Simulation summary

| Crystal | Symmetry | System | Theory | Remark | Result | experimental value |
|---|---|---|---|---|---|---|
| 1T'-tantalum(IV) telluride | - | (010) facet, d_slab = 7.2 Å | GGA-PBEsol | - | surface energy σ 0.75 J m-2 | - |
| ordered Zr₀.₅Ti₀.₅O₂ | P2/c, monoclinic | (001) facet, d_slab = 10.2 Å | GGA-PBEsol | - | surface energy σ 1.10 J m-2 | - |
| ordered TiSi₀.₅Ge₀.₅ | Cmmm, orthorhombic | (010) facet, d_slab = 4.3 Å | GGA-PBEsol | - | E_vac − E_F 3.71 eV | - |
| KBiS2 | R-3m | (11-20) surface, 6.2 Å film | r²SCAN | - | nearest-neighbor distance averaged over all atoms 2.861 Å; height difference between the highest and lowest nuclei in the film 4.541 Å; separation of the closest pair of atoms 2.701 Å | - |
| ordered Ta₀.₂₅Nb₀.₇₅C | Pmm2, orthorhombic | Mo_{Ta}, on 1 of 4 sublattice sites | GGA-PBE | - | electronic density of states near the Fermi level (within about 0.4 eV) 0.234 states/eV per atom | - |
| PdNi₃GeSi | P2₁/m, monoclinic | - | LDA | - | heat of formation -0.47 eV atom⁻¹ | - |
| caesium magnesium chloride (CsMgCl₃) | P6₃/mmc, hexagonal | - | GGA-PBE | doubtful: it includes the strain energy of another functional's geometry | heat of formation -1.98 eV atom⁻¹ | - |
| PdSn | - | (100) thin film, ca. 9 Å thick, outermost tin exchanged for bismuth | GGA-PBE | - | E_vac − E_F 4.12 eV | - |
| InAlNSb | P3m1, trigonal | (112̄0) facet, d_slab = 9.7 Å | r²SCAN | - | E_vac − E_F 4.57 eV | - |
| MnPd2Li | Fm-3m | (110) surface, 4.3 Å film | GGA-PBEsol | - | E_vac − E_F 4.22 eV | - |
| ordered Hf₀.₅Ti₀.₅O₂ | I4̄m2, tetragonal | - | GGA-PBEsol | - | calculated VBM–CBM gap 2.24 eV | Hf0.5Ti0.5O2 (orthorhombic, Pbcn): optical gap = 3.42 eV (film, annealed, indirect allowed transition, XPS Hf:Ti 0.38:0.62, optical absorption) |
| ordered In₀.₅Sc₀.₅N | Pna2₁, orthorhombic | (010) facet, d_slab = 3.5 Å | GGA-PBEsol | - | EA 2.77 eV | - |
| Au₃In₂Ga₄ | P3̄m1, trigonal | (0001) facet, d_slab = 10.8 Å | PBE+D3(BJ) | - | E_vac − E_F 3.96 eV | - |
| SnGe₂SeTe₂ | P3m1, trigonal | - | LDA | - | unit-cell parameter a 4.137 Å; length of lattice vector c 10.31 Å; ρ 6.501 g cm⁻³; nearest-neighbor distance averaged over all atoms 2.824 Å; separation of the closest pair of atoms 2.821 Å | - |
| WC-type tantalum(III) nitride | - | (112̄0) facet, d_slab = 8.8 Å | r²SCAN | - | E_vac − E_F 4.58 eV | TaN (phase not stated): work function = 4.3 eV (film, approximate, gate metal) |
| ordered W₀.₅Mo₀.₅S₁.₂₅Se₀.₇₅ | P3m1, trigonal | - | GFN1-xTB (tight binding) | doubtful: it relaxed to a cell whose proportions differ from the given one's by over 8% | calculated energy of the lowest unoccupied state relative to the highest occupied state 0.130 eV | - |
| TaW | Cmmm | (010) surface, 9.3 Å film | GGA-PBE | - | calculated VBM–CBM gap 0.00 eV | - |
| SbVSe₄ | P6̄m2, hexagonal | Mo_{V}, on 1 of 4 sublattice sites | PBE+D3(BJ) | - | unit-cell parameter a 3.458 Å; length of lattice vector c 12.81 Å; ⟨d⟩ from the doped site to its 6 NNs 2.554 Å; change in average atomic volume -0.533 % | - |
| InGa3N4 | Pm-3m | - | LDA | doubtful: it includes the strain energy of another functional's geometry | E_mix (ref. GaN and InN, both Fm3̄m) 108.0 meV/atom | - |
| Hf4S3Te5 | - | sheet | GGA-PBEsol | - | E_vac − E_F 4.93 eV | - |
| HfSn₃Se₈ | P2/m, monoclinic | atomically thin sheet, thickness of 2 layers | PBE+D3(BJ) | doubtful: the gap is so narrow that the bands may be crossed or inverted | calculated minimum direct band gap 0.672 eV | - |
| Zr2NC | R-3m | (11-20) surface, 8.2 Å film | PW91 | - | electronic density of states near the Fermi level (within about 0.2 eV) 0.273 states/eV per atom | - |
| B2 TaMo | - | Zr_{Ta}, on 1 of 16 sublattice sites | GGA-PBEsol | - | energy of substitution 0.59 eV | - |
| BiSbSeTe₂ | - | neutral V_{Sb} in a sheet, 35-atom supercell, referenced to the pure elements | GGA-PBE | - | E_form 2.42 eV | - |
| niobium monophosphide (NbP) | I4₁md, tetragonal | (110) facet, d_slab = 4.7 Å | rev-vdW-DF2 | - | E_vac − E_F 4.90 eV | - |
| CrNiSe2 | P-3m1 | Bi substituting for Se, 1 in 18 | PET-OMat-S (machine-learned potential) | - | energy of substitution 1.57 eV | - |
| LaNiBN | P4/nmm, tetragonal | - | r²SCAN | - | electronic density of states near the Fermi level (within about 0.2 eV) 0.434 states/eV per atom | - |
| Ga₂AlSb₃ | Imm2, orthorhombic | (100) facet, d_slab = 8.8 Å | HSE06@PBE | - | ionization potential (IP) 4.92 eV | - |
| FeCo₃ | Pm3̄m, cubic | - | GGA-PBEsol | - | volume 10.6 Å^3/atom | - |
| beta-TaNO | P2₁/c, monoclinic | (001) facet, d_slab = 10.3 Å | r²SCAN | - | EA 5.03 eV | - |
| Sr2F3Cl | R3m | (11-20) surface, 8.3 Å film | PBE+D3(BJ) | doubtful: it includes the strain energy of another functional's geometry | surface energy σ 0.56 J m-2 | - |
| ordered Sc₀.₆In₀.₄N | Immm, orthorhombic | (010) facet, d_slab = 9.1 Å | GGA-PBEsol | - | surface energy σ 1.07 J m-2 | - |